1. LaAu5In (I-4m2): DFT (r2SCAN) elastic stiffness constant C11 153 GPa, elastic stiffness constant C12 97.3 GPa, elastic stiffness constant C13 83.4 GPa, elastic stiffness constant C33 190 GPa, elastic stiffness constant C44 17.7 GPa, elastic stiffness constant C66 30.5 GPa
2. Ti3WB4 (Pm): DFT (r2SCAN) elastic stiffness constant C46 6.2 GPa
3. LaIrSn2 (Immm): DFT (r2SCAN) elastic stiffness constant C44 47.3 GPa, elastic stiffness constant C55 17.9 GPa, elastic stiffness constant C66 41.8 GPa
4. HfNb2 (I4/mmm): DFT (r2SCAN) elastic stiffness constant C11 223 GPa, elastic stiffness constant C12 88.1 GPa, elastic stiffness constant C13 106 GPa, elastic stiffness constant C33 219 GPa, elastic stiffness constant C44 8.8 GPa, elastic stiffness constant C66 44.0 GPa